Calculated properties

compound & symmetry & method & mean radius of the first coordination shell around the thallium site [Å] \\
\hline
Cu$_2$Tl$_2$Cl$_3$Br$_3$ & Cm & DFT-PBEsol & 3.657 \\